DFT results

Ca₄Sb₂Te in I-42d was studied in r²SCAN+rVV10, where its bulk modulus equals 42 GPa. CsGaC₉Te₂ in Fmmm was studied in r²SCAN+rVV10, where its E_f equals -0.2 eV/atom. Within rev-vdW-DF2, Cu₃Ga₇Al₄(NH₃)₄Se₁₈ in C2 is found to have a volume of 18 Å³ per atom. A (001) slab of BaV₂O₆ (barium metavanadate) in C222 was studied in r²SCAN, where its E_surf equals 0.6 J/m2. CsCuPd₃Se₄ in P3m1 was studied in r²SCAN+rVV10, where its D_calc equals 5.02 g/cm³, its energy above the lowest-energy combination of other phases equals 160 meV atom⁻¹ and its cohesive energy per atom equals 3.64 eV/atom. Within HSE06, Ba₃GeS₄ in Pmn2₁ is found to have an E_f of -1.8 eV/atom. A (110) slab of FeO(ClO₄) in C2/c was studied in r²SCAN+U+rVV10, where its E_surf equals 0.2 J/m2. IrIn₃₁Sb₃₂ (511) in Cm was studied in r²SCAN (remark: on the IrIn16Sb15 side of (511), next to Ir), where its dissociation barrier of adsorbed CH₄ (r2SCAN) equals 0.18 eV, its E_TS(CH₄ dissociation, r²SCAN) equals -0.14 eV and its r²SCAN co-adsorption energy of adjacent CH₄ fragments equals -0.51 eV. Gd₃TaO₄N₂ in Cmc2₁ was studied in HSE06, where its volume equals 15 Å³ per atom. Within r²SCAN+rVV10, BiO(HCO₃) in C2/m is found to have a modulus of rigidity of 23 GPa and a Young modulus of 62 GPa. FePdP in P-62m was studied in r²SCAN, where its E_f equals -0.4 eV/atom. Within r²SCAN, Zr₃Co₃₉Ga₃₈ in P4/m (remark: the magnetic order is undecided) is found to have a total magnetic moment per atom of 0.1 μ_B/atom. The (021) surface of MgTe2O5 in Pbcn was studied in r²SCAN, where its E_surf equals 0.5 J/m2. CsAlW₂O₈ (cesium aluminum tungstate) in P-3m1 (start: r²SCAN) was studied in GW (G0W0 from r²SCAN), where its calculated energy band gap equals 7.5 eV. Within r²SCAN+rVV10, Y₂CdSe₄ (023) in Cmc2₁ (remark: may be polar) is found to have an E_surf of 0.7 J/m2. Within the study of a molecule's splitting in DFT (r²SCAN, on a path from the gas that only a learned potential relaxed), the (0001) surface of Zr2SnC MAX phase in P63/mmc (remark: on the Zr side of (0001)) is found to have a r2SCAN E_act for surface dissociation of H₂O (gas-phase initial state) of 0.00 eV.